DFT results

When ordered Ta0.5Nb0.5O2 (I41md, no. 109) is calculated with DFT (r2SCAN), the gap slope with pressure is -5.4 meV/GPa, the theoretical gap slope with log volume is 1.46 eV, the theoretical least direct gap slope with log volume is 0.99 eV and the hydrostatic bulk modulus is 268 GPa.
When Sc6Ag5Ga (Cmmm) is calculated with DFT (r2SCAN), the colour CIELAB (L*) is 68, the colour CIELAB (a*) is 5, the colour CIELAB (b*) is -2 and the colour CIELAB (C*) is 5.